DFT results

r2SCAN on r2SCAN+rVV10 geometries gives a free-standing (101) film of 8 cation layers cut from polar orthorhombic (Pca21) HfO2 (polar axis c, with 1 H2O taken up on each face per 36 Å² cell) (remark: not checked against measurements; includes the effect of the field from its faces' net charge; it may have no barrier to the lower form; only metastable) a surface excess energy per unit area relative to the parent crystal and gaseous H$_{2}$O at 0 K, averaged over both sides of 1.018 J m-2 and a ΔE vs. bulk m-phase (P21/c) and free H$_{2}$O at 0 K of 350.7 meV per cation. rev-vdW-DF2 gives SiCl$_{2}$N(C(CH$_{3}$)(NCH(CH$_{3}$)$_{2}$))(CH(CH$_{3}$)$_{2}$) on the Co/Si-terminated CoSi$_{2}$(110) surface a q$_{ads}$ (Bader) of -0.38 e, an adsorption-induced work function shift Δφ for a surface area of 1.62 nm² per adsorbate of -0.98 eV and an upper end of the adsorbate's harmonic vibrational spectrum of 3078 cm^-1.